First-principles data

bare Ru(0001), reaction HfCp2Me2 → C12H15Hf* + H* (by C-H scission; HfCp2Me2 = bis(cyclopentadienyl)dimethylhafnium), 1.01 nm² cell | r2SCAN+rVV10 | dTS(C–H) of the bond cleaved in the reaction: 1.45 angstrom | lower bound on the magnitude of the imaginary vibrational frequency at the transition state: 760 1/cm
diamond cubic Si [Fd-3m], Ga on Si's site next to Sn on Si's site, charge 0, spin 1/2, about C3v symmetry, nucleus: Ga with 3 Si at 2.36 to 2.37 Å and 1 Sn at 2.66 Å, part of the defect, 2.66 Å from the atom with the most spin | DD-PBE0 on HSE06 geometries (remark: probably depends on the cell's size) | site spin magnetisation (Voronoi-cell integration): 0.106 electrons
product complex for the gas-phase abstraction reaction PtF6 + SiH3 → PtF5 + SiH3F, doublet state | PBE0-D3(BJ)//ωB97X-D3(BJ) (remark: not checked against measurements; strong spin-orbit coupling is left out) | ΔH(298 K) relative to separated reactants: -504.5 kJ mol⁻¹
the aqueous conversion of [Zn(C6H5O3)(H2O)4]⁺ (octahedral, singlet, ligand bound by 1 carbonyl O and 1 phenolic O) to [Zn(C6H5O3)(H2O)3]⁺ (trigonal bipyramidal, singlet, ligand bound by 1 carbonyl O and 1 phenolic O), balanced by liquid water; ligand, in any protonation state: maltolate | ωB97M-V/SMD//B3LYP-D4 with no outer waters (remark: not checked against measurements) | standard free energy change ΔG° at 25 °C: 1.7 kJ mol⁻¹
interstitial La in a-C:H (36 at.% H), Fermi level in the centre of the gap | r2SCAN+rVV10 on r2SCAN geometries (remark: not checked against measurements; the glass is a bond-switching model; no lower charge was tried) | stable charge state q: 0.00 e
SiCl4 adsorbed on GaN(0001), with H on three in four of the top Ga atoms, molecularly adsorbed at 0.95 per nm² | r2SCAN+rVV10 (remark: not checked against measurements; the slab has an unscreened polarization field; at best metastable, as a reacted form is lower in r2SCAN+rVV10; a bond of the surface opens) | adsorption energy (negative if bound): -0.77 eV
water-solvated [As(C4H4O6)(OH)] complex, trigonal pyramidal, singlet, ligand bound by 1 alcohol O and 1 carboxyl O, protonated at alcohol O and carboxyl O; ligand, in any protonation state: L-tartrate | ωB97M-V/SMD//B3LYP-D4 with no outer waters | E_HOMO: -10.555 eV | LUMO energy (may be a diffuse state): 0.874 eV | solvation free energy (continuum model): -112.6 kJ mol⁻¹ | total dipole moment: 4.59 D
rhombohedral Sb2Te3, As(i), best-case growth conditions for incorporation, μ_As = 0 eV with the elemental standard state as zero | r2SCAN+rVV10 with HSE06 band edges (remark: an unsure finite-size correction; a lower state may be missing; not checked against measurements) | formation energy at the VBM for charge state -1: 1.97 eV | formation energy at the VBM for charge state -3: 3.31 eV | formation energy ΔEf with the Fermi level at the center of the bandgap: 1.75 eV